Within r²SCAN ΔSCF on r²SCAN+rVV10 geometries, a C atom (in C4H12N2Si; bonded to 3 H and N; C-N 1.46 Å; one of 2 alike) of reacted SiH2(NMe2)2 (split into C4H12N2Si (on O and Ru) and 2 × H (on Ru)) on (2×2)-O_hcp/Ru(0001) at θ_O = 0.25 (adsorbed at an areal density of 0.99/nm²) (remark: its lab check passed, but had no case like this; other products may be lower; the hole is probably overscreened in this small cell) is found to have a C 1s BE (vs. EF, one-point calibration to experiment) of 285.37 eV.
Within rev-vdW-DF2//r²SCAN+rVV10, β-Si3N4(0001) with 6.0 F and 6.0 NH per nm², after adsorbing 1.3 HF per nm² (1.50 nm² cell) (remark: a rebuilt layer, which a real surface needn't reach) is found to have an E_vac(modified) − E_vac(unmodified), each relative to the potential deep in the slab of 0.07 eV.
The initial uptake of tricarbonyl(trimethylenemethane)ruthenium after the inhibitor 3-hexyne (100 Pa; a layer with a one-molecule gap in each cell wherever it stays) on clean Ru(0001) versus NH2/NH3-terminated AlN(0001) (3:1 ratio, all topmost Al atoms capped) (precursor partial pressure 10 Pa) was studied in transition-state theory on optB88-vdW//r²SCAN+rVV10 (no better than guessing on published processes) (remark: r2SCAN+rVV10 missed its lab check on sticking probabilities; first steps on ideal surfaces, not a film's selectivity; this approach missed its lab check on selectivity; uptake on AlN may be too low; uptake on Ru(0001) is rough), where its log10[uptake rate on Ru(0001) / uptake rate on AlN] at 150 °C equals 1.8, its log10[uptake rate on Ru(0001) / uptake rate on AlN] at 250 °C equals 1.1 and its log10[uptake rate on Ru(0001) / uptake rate on AlN] at 350 °C equals 0.7.
Interstitial cobalt in 4H-SiC (in the lowest-energy configuration along its migration path) was studied in GGA-PBEsol (remark: the supercell may bias an open shell's anisotropy; not checked against measurements), where its lowest eigenvalue of the elastic dipole tensor in charge state 0 (positive for lattice expansion) equals 10.6 eV, its second-largest principal component of the elastic dipole tensor for charge state 0 (positive if the defect expands the lattice) equals 11.1 eV and its elastic dipole tensor, max. principal value (q = 0, > 0 for expansion) equals 12.8 eV.
Within GGA-PBEsol, polar orthorhombic (Pca21) Hf0.5Zr0.5O2 with In on 12.5% of the cation sites and Nb on 12.5% of the cation sites (σ = 0, single SQS configuration, Hf12Zr12In4Nb4O64) (remark: not checked against measurements) is found to have a ⟨ε∞⟩ of 5.53.
Within r2SCAN meta-GGA, Cu segregated to the coincidence interface between Mo(001) and TiN(001) (1 solute per 0.79 nm², 8:9 surface unit cell match, twist angle 45°, TiN strain -0.7% and -0.7%) (remark: not checked against measurements; an idealized interface, with no sites tried inside the TiN) is found to have a free-surface segregation energy of a substitutional solute in bulk molybdenum, segregated to the TiN fracture surface (negative if bound) of 1.08 eV.
The reaction AsH2* + H* → AsH* + H2(g) (elimination from an adsorbed fragment; the group's H leaves with the other site's H) at a threefold atom at the trench's edge and the dimer atom that it bears (Ga-AsH2 and As-H) on β2 phase of the otherwise clean GaAs(001)-(2×4) surface (surface cell area 2.55 nm²) was studied in rev-vdW-DF2//r²SCAN+rVV10 (remark: not checked against measurements), where its overall reaction energy to separated products, best site found equals 0.47 eV.
one F atom filling a single Si vacancy 0.3 Å beneath the Ni/Si-terminated (111) facet of NiSi (shortest axis b, longest axis c, fluorine relaxes out of the lattice site) was studied in RPBE on rescaled rev-vdW-DF2 geometries (remark: the same calculation in rev-vdW-DF2 missed its lab check on pure metals; metastable, as the impurity lies lower away from the site), where its F-for-Si substitutional energy with μ(F) = E(HF, gas) − ½E(H2, gas) and μ(Si) = E(solid Si) per atom equals 1.00 eV and its seg. energy (ref. like site at depth 4.9 Å, negative favors this site) equals -1.94 eV.